Simulation summary

crystal  case  functional  remark  result
SiHCl3 adsorbed on the F-precovered (14.5 nm⁻²), Si-terminated (112) surface of tetragonal MoSi2  1.24 nm² surface supercell  r2SCAN+rVV10//rev-vdW-DF2  the same calculation in rev-vdW-DF2 missed its lab check on clean surfaces; the surface itself rearranges; the layer has a lower arrangement that the search missed; may include a further rebuilding of the surface  adsorption energy (negative if bound) -0.47 eV; change in adsorption energy from the clean surface (positive if weaker) -0.06 eV
SiCl4 adsorbed on silicon-terminated CoSi2(111) with a precoverage of 3.4 ethylcyclopentadienyl per nm²  1.49 nm² surface supercell  r2SCAN+rVV10//rev-vdW-DF2  the same calculation in rev-vdW-DF2 missed its lab check on clean surfaces; the layer has a lower arrangement that the search missed  adsorption energy (negative if bound) -0.39 eV
HCN adsorbed on Al/Sc-terminated Al3Sc(111) precovered with 12.1 N per nm²  1.16 nm² cell  RPBE//rev-vdW-DF2  the same calculation in rev-vdW-DF2 missed its lab check on clean surfaces; the surface itself rearranges; the layer has a lower arrangement that the search missed; may include a further rebuilding of the surface  adsorption energy (negative if bound) -2.54 eV; change in adsorption energy from the clean surface (positive if weaker) -1.64 eV
SiH3(NMe2) adsorbed on fluorinated hexagonal La2O3(0001), with 15.0 F per nm²  undissociated, 0.83 molecules/nm²  RPBE-D3//r2SCAN+rVV10  not checked against measurements; one of several forms of this termination; the surface is metastable, as it has a lower form  adsorption energy (negative if bound) -0.86 eV
NH3 adsorbed on Ir(111) precovered with 1.9 CH2CHCH2 per nm²  1.03 nm² cell  r2SCAN+rVV10//rev-vdW-DF2  the same calculation in rev-vdW-DF2 missed its lab check on clean surfaces  adsorption energy (negative if bound) -1.12 eV; change in adsorption energy from the clean surface (positive if weaker) 0.36 eV
OH adsorbed on amorphous Ta2O5 with 4.7 OH per nm²  coverage 0.79 per nm², intact  RPBE-D3//r2SCAN+rVV10  not checked against measurements; one small patch, and a learned potential made the glass; the surface is metastable, as it has a lower form; at best metastable, as a reacted form is lower in r2SCAN+rVV10  adsorption energy (negative if bound) -1.31 eV
RuO4 on the (10-15) surface of ruthenium precovered with 8.9 NH species per nm²  1.35 nm² surface supercell  rev-vdW-DF2  this method missed its lab check on clean surfaces; the layer rearranges into a higher form than its reference, and a lower one may exist  adsorption energy (negative if bound) -4.45 eV
RhF6 on the (111) surface of rhodium precovered with 5.0 C2H5 species per nm²  1.01 nm² surface supercell  optB88-vdW//rev-vdW-DF2  the same calculation in rev-vdW-DF2 missed its lab check on clean surfaces  adsorption energy (negative if bound) -4.72 eV; change in adsorption energy from the clean surface (positive if weaker) -0.41 eV
N2H4 adsorbed on I-precovered Mo(110) with 6.2 I atoms per nm²  1.12 nm² surface supercell  RPBE//rev-vdW-DF2  the same calculation in rev-vdW-DF2 missed its lab check on clean surfaces  adsorption energy (negative if bound) 0.01 eV; change in adsorption energy from the clean surface (positive if weaker) 0.92 eV
AlH3(N(CH3)3) adsorbed on Al-terminated RuAl(100) precovered with 2.5 (EtCp) per nm²  1.61 nm² surface supercell  r2SCAN+rVV10//rev-vdW-DF2  the same calculation in rev-vdW-DF2 missed its lab check on clean surfaces; the layer rearranges into a higher form than its reference, and a lower one may exist; the search may have missed a lower arrangement of the layer  adsorption energy (negative if bound) -1.85 eV
adsorbed NH2 on α-quartz SiO2(0001) carrying 9.7 F per square nanometre  undissociated, 0.70 molecules/nm²  rev-vdW-DF2//r2SCAN+rVV10  not checked against measurements  adsorption energy (negative if bound) -0.43 eV
HNMe2 adsorbed on chlorinated α-Al2O3(0001), with 5.1 terminal Cl and 5.1 bridging OH per nm²  undissociated, 0.73 molecules/nm²  ωB97M-V//r2SCAN+rVV10  not checked against measurements; distant slab atoms move, so it may depend on the cell's size; at best metastable, as a reacted form is lower in r2SCAN+rVV10  adsorption energy (negative if bound) -1.12 eV